Relaxed structures from a DFT study of CH2CO adsorbed on Rh(100)

They can include metastable forms and reference structures, such as a clean host or a free molecule. Learned potentials proposed many of the starting structures, and made any amorphous part.

A slab (C2H2ORh80), relaxed in rev-vdW-DF2 with the first 48 atoms held:
85
Lattice="10.7803 0 0 0 10.7803 0 0 0 22.5" pbc="T T F"
Rh 0 0 6
Rh 2.695 0 6
Rh 5.39 0 6
Rh 8.085 0 6
Rh 0 2.695 6
Rh 2.695 2.695 6
Rh 5.39 2.695 6
Rh 8.085 2.695 6
Rh 0 5.39 6
Rh 2.695 5.39 6
Rh 5.39 5.39 6
Rh 8.085 5.39 6
Rh 0 8.085 6
Rh 2.695 8.085 6
Rh 5.39 8.085 6
Rh 8.085 8.085 6
Rh 1.347 1.347 7.906
Rh 4.043 1.347 7.906
Rh 6.738 1.347 7.906
Rh 9.433 1.347 7.906
Rh 1.347 4.043 7.906
Rh 4.043 4.043 7.906
Rh 6.738 4.043 7.906
Rh 9.433 4.043 7.906
Rh 1.347 6.738 7.906
Rh 4.043 6.738 7.906
Rh 6.738 6.738 7.906
Rh 9.433 6.738 7.906
Rh 1.347 9.433 7.906
Rh 4.043 9.433 7.906
Rh 6.738 9.433 7.906
Rh 9.433 9.433 7.906
Rh 0 0 9.811
Rh 2.695 0 9.811
Rh 5.39 0 9.811
Rh 8.085 0 9.811
Rh 0 2.695 9.811
Rh 2.695 2.695 9.811
Rh 5.39 2.695 9.811
Rh 8.085 2.695 9.811
Rh 0 5.39 9.811
Rh 2.695 5.39 9.811
Rh 5.39 5.39 9.811
Rh 8.085 5.39 9.811
Rh 0 8.085 9.811
Rh 2.695 8.085 9.811
Rh 5.39 8.085 9.811
Rh 8.085 8.085 9.811
Rh 1.362 1.33 11.748
Rh 6.723 1.333 11.744
Rh 9.431 1.347 11.727
Rh 4.043 1.358 11.733
Rh 1.344 4.042 11.724
Rh 6.74 4.041 11.723
Rh 9.432 4.042 11.724
Rh 4.043 4.051 11.729
Rh 1.348 6.745 11.729
Rh 4.047 6.74 11.742
Rh 6.739 6.738 11.725
Rh 9.428 6.74 11.735
Rh 1.347 9.427 11.737
Rh 4.04 9.439 11.739
Rh 6.742 9.43 11.724
Rh 9.433 9.428 11.735
Rh 2.693 2.713 13.549
Rh 2.687 5.38 13.544
Rh 2.648 0.024 13.613
Rh 5.449 0.035 13.614
Rh 8.098 0.001 13.55
Rh 10.766 0.002 13.552
Rh 0 2.697 13.553
Rh 5.395 2.719 13.551
Rh 8.086 2.699 13.554
Rh 5.401 5.395 13.551
Rh 8.08 5.389 13.552
Rh 10.774 5.386 13.551
Rh 5.38 8.114 13.65
Rh 8.066 8.08 13.557
Rh 10.764 8.079 13.556
Rh 2.627 8.041 13.676
C 4.111 8.863 15.01
O 4.082 10.2 15.117
C 3.211 8.048 15.757
H 3.517 7.041 16.041
H 2.487 8.543 16.413

A slab (C2H2ORh80), relaxed in rev-vdW-DF2 with the first 48 atoms held:
85
Lattice="10.7803 0 0 0 10.7803 0 0 0 22.5" pbc="T T F"
Rh 0 0 6
Rh 2.695 0 6
Rh 5.39 0 6
Rh 8.085 0 6
Rh 0 2.695 6
Rh 2.695 2.695 6
Rh 5.39 2.695 6
Rh 8.085 2.695 6
Rh 0 5.39 6
Rh 2.695 5.39 6
Rh 5.39 5.39 6
Rh 8.085 5.39 6
Rh 0 8.085 6
Rh 2.695 8.085 6
Rh 5.39 8.085 6
Rh 8.085 8.085 6
Rh 1.347 1.347 7.906
Rh 4.043 1.347 7.906
Rh 6.738 1.347 7.906
Rh 9.433 1.347 7.906
Rh 1.347 4.043 7.906
Rh 4.043 4.043 7.906
Rh 6.738 4.043 7.906
Rh 9.433 4.043 7.906
Rh 1.347 6.738 7.906
Rh 4.043 6.738 7.906
Rh 6.738 6.738 7.906
Rh 9.433 6.738 7.906
Rh 1.347 9.433 7.906
Rh 4.043 9.433 7.906
Rh 6.738 9.433 7.906
Rh 9.433 9.433 7.906
Rh 0 0 9.811
Rh 2.695 0 9.811
Rh 5.39 0 9.811
Rh 8.085 0 9.811
Rh 0 2.695 9.811
Rh 2.695 2.695 9.811
Rh 5.39 2.695 9.811
Rh 8.085 2.695 9.811
Rh 0 5.39 9.811
Rh 2.695 5.39 9.811
Rh 5.39 5.39 9.811
Rh 8.085 5.39 9.811
Rh 0 8.085 9.811
Rh 2.695 8.085 9.811
Rh 5.39 8.085 9.811
Rh 8.085 8.085 9.811
Rh 1.349 1.348 11.731
Rh 4.044 1.348 11.73
Rh 6.738 1.346 11.732
Rh 9.433 1.348 11.731
Rh 1.349 4.043 11.731
Rh 4.044 4.042 11.73
Rh 6.738 4.044 11.732
Rh 9.433 4.042 11.731
Rh 1.354 6.733 11.735
Rh 4.043 6.741 11.737
Rh 6.738 6.74 11.74
Rh 9.433 6.732 11.741
Rh 1.354 9.437 11.735
Rh 4.043 9.43 11.737
Rh 6.738 9.43 11.74
Rh 9.433 9.438 11.741
Rh 0.006 0.019 13.553
Rh 2.696 0.002 13.556
Rh 5.387 0.001 13.555
Rh 8.08 0.007 13.551
Rh 0.001 2.695 13.554
Rh 2.695 2.695 13.555
Rh 5.393 2.695 13.555
Rh 8.086 2.695 13.554
Rh 0.006 5.371 13.553
Rh 2.696 5.388 13.556
Rh 5.387 5.389 13.555
Rh 8.08 5.383 13.551
Rh 2.699 8.085 13.562
Rh 5.39 8.085 13.561
Rh 8.091 8.085 13.624
Rh 10.765 8.085 13.623
C 8.836 8.086 15.579
C 10.324 8.097 15.561
H 8.472 7.173 16.078
H 8.458 8.994 16.077
O 0.377 8.108 16.425

A slab (C2H2ORh80), relaxed in rev-vdW-DF2 with the first 48 atoms held:
85
Lattice="10.7803 0 0 0 10.7803 0 0 0 22.5" pbc="T T F"
Rh 0 0 6
Rh 2.695 0 6
Rh 5.39 0 6
Rh 8.085 0 6
Rh 0 2.695 6
Rh 2.695 2.695 6
Rh 5.39 2.695 6
Rh 8.085 2.695 6
Rh 0 5.39 6
Rh 2.695 5.39 6
Rh 5.39 5.39 6
Rh 8.085 5.39 6
Rh 0 8.085 6
Rh 2.695 8.085 6
Rh 5.39 8.085 6
Rh 8.085 8.085 6
Rh 1.347 1.347 7.906
Rh 4.043 1.347 7.906
Rh 6.738 1.347 7.906
Rh 9.433 1.347 7.906
Rh 1.347 4.043 7.906
Rh 4.043 4.043 7.906
Rh 6.738 4.043 7.906
Rh 9.433 4.043 7.906
Rh 1.347 6.738 7.906
Rh 4.043 6.738 7.906
Rh 6.738 6.738 7.906
Rh 9.433 6.738 7.906
Rh 1.347 9.433 7.906
Rh 4.043 9.433 7.906
Rh 6.738 9.433 7.906
Rh 9.433 9.433 7.906
Rh 0 0 9.811
Rh 2.695 0 9.811
Rh 5.39 0 9.811
Rh 8.085 0 9.811
Rh 0 2.695 9.811
Rh 2.695 2.695 9.811
Rh 5.39 2.695 9.811
Rh 8.085 2.695 9.811
Rh 0 5.39 9.811
Rh 2.695 5.39 9.811
Rh 5.39 5.39 9.811
Rh 8.085 5.39 9.811
Rh 0 8.085 9.811
Rh 2.695 8.085 9.811
Rh 5.39 8.085 9.811
Rh 8.085 8.085 9.811
Rh 1.343 1.345 11.726
Rh 4.047 1.35 11.723
Rh 6.75 1.341 11.736
Rh 1.347 4.05 11.729
Rh 4.045 4.042 11.723
Rh 6.739 4.037 11.731
Rh 9.432 4.04 11.735
Rh 1.346 6.737 11.725
Rh 4.039 6.734 11.722
Rh 6.74 6.739 11.722
Rh 9.435 6.741 11.735
Rh 1.343 9.429 11.745
Rh 4.036 9.431 11.726
Rh 6.733 9.434 11.729
Rh 9.429 9.433 11.74
Rh 9.447 1.328 11.76
Rh 2.731 0.008 13.542
Rh 2.703 2.704 13.549
Rh 8.082 5.371 13.546
Rh 5.354 8.076 13.541
Rh 5.39 10.779 13.546
Rh 0.008 2.737 13.551
Rh 5.391 2.691 13.552
Rh 8.082 2.683 13.557
Rh 0.002 5.414 13.558
Rh 2.693 5.395 13.552
Rh 5.386 5.386 13.552
Rh 8.002 8.013 13.6
Rh 2.686 8.076 13.551
Rh 8.073 10.749 13.636
Rh 0.072 0.116 13.659
Rh 10.746 8.106 13.657
C 10.088 9.428 15.066
C 8.633 9.47 15.273
H 8.175 8.428 15.458
O 0.134 10.16 15.695
H 8.294 10.065 16.138

A slab (C2H2ORh80), relaxed in rev-vdW-DF2 with the first 48 atoms held:
85
Lattice="10.7803 0 0 0 10.7803 0 0 0 22.5" pbc="T T F"
Rh 0 0 6
Rh 2.695 0 6
Rh 5.39 0 6
Rh 8.085 0 6
Rh 0 2.695 6
Rh 2.695 2.695 6
Rh 5.39 2.695 6
Rh 8.085 2.695 6
Rh 0 5.39 6
Rh 2.695 5.39 6
Rh 5.39 5.39 6
Rh 8.085 5.39 6
Rh 0 8.085 6
Rh 2.695 8.085 6
Rh 5.39 8.085 6
Rh 8.085 8.085 6
Rh 1.347 1.347 7.906
Rh 4.043 1.347 7.906
Rh 6.738 1.347 7.906
Rh 9.433 1.347 7.906
Rh 1.347 4.043 7.906
Rh 4.043 4.043 7.906
Rh 6.738 4.043 7.906
Rh 9.433 4.043 7.906
Rh 1.347 6.738 7.906
Rh 4.043 6.738 7.906
Rh 6.738 6.738 7.906
Rh 9.433 6.738 7.906
Rh 1.347 9.433 7.906
Rh 4.043 9.433 7.906
Rh 6.738 9.433 7.906
Rh 9.433 9.433 7.906
Rh 0 0 9.811
Rh 2.695 0 9.811
Rh 5.39 0 9.811
Rh 8.085 0 9.811
Rh 0 2.695 9.811
Rh 2.695 2.695 9.811
Rh 5.39 2.695 9.811
Rh 8.085 2.695 9.811
Rh 0 5.39 9.811
Rh 2.695 5.39 9.811
Rh 5.39 5.39 9.811
Rh 8.085 5.39 9.811
Rh 0 8.085 9.811
Rh 2.695 8.085 9.811
Rh 5.39 8.085 9.811
Rh 8.085 8.085 9.811
Rh 4.044 1.347 11.728
Rh 6.738 1.344 11.733
Rh 1.348 1.355 11.73
Rh 9.432 1.354 11.735
Rh 1.351 4.037 11.73
Rh 4.04 4.046 11.733
Rh 6.738 4.044 11.734
Rh 9.436 4.05 11.744
Rh 1.347 6.733 11.73
Rh 4.036 6.737 11.731
Rh 6.732 6.735 11.728
Rh 9.437 6.744 11.745
Rh 1.35 9.438 11.721
Rh 4.048 9.435 11.726
Rh 6.751 9.418 11.746
Rh 9.434 9.436 11.73
Rh 5.372 5.384 13.549
Rh 0.041 8.125 13.54
Rh 2.7 8.088 13.549
Rh 0.005 0.007 13.551
Rh 2.695 0.001 13.552
Rh 5.39 0 13.556
Rh 8.087 0.005 13.555
Rh 0.005 2.686 13.56
Rh 2.695 2.699 13.554
Rh 5.387 2.694 13.554
Rh 8.079 2.693 13.553
Rh 2.684 5.388 13.558
Rh 8.046 5.377 13.623
Rh 5.369 8.086 13.55
Rh 8.061 8.107 13.616
Rh 10.748 5.435 13.654
C 8.517 6.582 15.321
H 8.897 7.666 15.324
C 9.695 5.681 15.364
H 7.805 6.441 16.146
O 10.076 4.952 16.258

A slab (C2H2ORh80), relaxed in rev-vdW-DF2 with the first 48 atoms held:
85
Lattice="10.7803 0 0 0 10.7803 0 0 0 22.5" pbc="T T F"
Rh 0 0 6
Rh 2.695 0 6
Rh 5.39 0 6
Rh 8.085 0 6
Rh 0 2.695 6
Rh 2.695 2.695 6
Rh 5.39 2.695 6
Rh 8.085 2.695 6
Rh 0 5.39 6
Rh 2.695 5.39 6
Rh 5.39 5.39 6
Rh 8.085 5.39 6
Rh 0 8.085 6
Rh 2.695 8.085 6
Rh 5.39 8.085 6
Rh 8.085 8.085 6
Rh 1.347 1.347 7.906
Rh 4.043 1.347 7.906
Rh 6.738 1.347 7.906
Rh 9.433 1.347 7.906
Rh 1.347 4.043 7.906
Rh 4.043 4.043 7.906
Rh 6.738 4.043 7.906
Rh 9.433 4.043 7.906
Rh 1.347 6.738 7.906
Rh 4.043 6.738 7.906
Rh 6.738 6.738 7.906
Rh 9.433 6.738 7.906
Rh 1.347 9.433 7.906
Rh 4.043 9.433 7.906
Rh 6.738 9.433 7.906
Rh 9.433 9.433 7.906
Rh 0 0 9.811
Rh 2.695 0 9.811
Rh 5.39 0 9.811
Rh 8.085 0 9.811
Rh 0 2.695 9.811
Rh 2.695 2.695 9.811
Rh 5.39 2.695 9.811
Rh 8.085 2.695 9.811
Rh 0 5.39 9.811
Rh 2.695 5.39 9.811
Rh 5.39 5.39 9.811
Rh 8.085 5.39 9.811
Rh 0 8.085 9.811
Rh 2.695 8.085 9.811
Rh 5.39 8.085 9.811
Rh 8.085 8.085 9.811
Rh 4.056 1.333 11.746
Rh 1.353 1.35 11.726
Rh 6.739 1.351 11.73
Rh 9.435 1.353 11.721
Rh 1.349 4.043 11.728
Rh 4.043 4.039 11.733
Rh 6.737 4.049 11.735
Rh 9.433 4.05 11.73
Rh 1.345 6.741 11.733
Rh 4.043 6.739 11.734
Rh 6.741 6.745 11.744
Rh 9.436 6.733 11.73
Rh 1.341 9.431 11.731
Rh 4.037 9.43 11.728
Rh 6.742 9.439 11.745
Rh 9.432 9.428 11.73
Rh 0.005 0.003 13.548
Rh 2.674 0 13.55
Rh 8.127 0.04 13.54
Rh 2.677 8.079 13.549
Rh 5.366 0.022 13.616
Rh 0 2.696 13.552
Rh 2.695 2.695 13.555
Rh 5.392 2.7 13.554
Rh 8.09 2.702 13.551
Rh 0 5.394 13.554
Rh 2.692 5.389 13.554
Rh 5.384 5.388 13.553
Rh 8.09 5.381 13.56
Rh 5.351 8.072 13.623
Rh 10.769 8.083 13.558
Rh 8.052 8.13 13.654
C 5.823 9.277 15.321
H 6.199 10.361 15.325
C 7.002 8.379 15.366
H 5.109 9.134 16.144
O 7.384 7.654 16.263
